DFT results

crystal	symmetry	functional	volumetric mass density [g/cm^3]	mean distance to the closest neighbouring atom [Å]	unit-cell parameter a [Å]	unit-cell parameter c [Å]	mean distance d_avg of the 6 nearest atoms from the Zn site [Å]
ZnLaPtAu	R3m	DFT-r2SCAN	11.53	2.770	4.448	15.04	2.667